Simulation summary

- SrSn2 in R-3m: r²SCAN states at Fermi level with spin-orbit coupling 0.14 per eV per atom